DFT results

- clean (110) facet of Mo, reaction Hf(NMe2)4 → C8H23HfN4* + H* (by C-H scission; Hf(NMe2)4 = tetrakis(dimethylamido)hafnium) at a full inhibitor layer of 3-hexyne (bound by hexyne → C6H9* + ½ H2; 3.3 per nm²), less one molecule per cell,, cell footprint 1.54 nm²: r2SCAN+rVV10 Bader atomic charge of the Mo atom taking part in the reaction, at the transition state 0.20 e, Bader atomic charge of the C atom taking part in the reaction, at the transition state 0.30 e, Bader atomic charge of the H atom taking part in the reaction, at the transition state -0.20 e
- AlN [P63mc], wurtzite structure, under a constant hydrostatic tension of 2 GPa, in tension along [0001], other stresses relaxed, stress and strain counted from the hydrostatic state: r2SCAN transverse strain along [2$\bar{1}$$\bar{1}$0] at 15% tensile strain -1.2 %, transverse strain along [2$\bar{1}$$\bar{1}$0] at 16.2% tensile strain -1.1 %, transverse strain along [2$\bar{1}$$\bar{1}$0] at 17.5% tensile strain -1.1 %
- gas-phase reaction Al(C2H5)2F → AlH(C2H5)F + C2H4: rev-vdW-DF2//PBE0-D3(BJ) (remark: the same calculation in ωB97M-V missed its lab check) enthalpy of reaction at 298 K 115.4 kJ/mol
- gaseous IrO⁻, anion of: iridium monoxide: ωB97M-V//ωB97X-D3(BJ) spin multiplicity of the ground state 3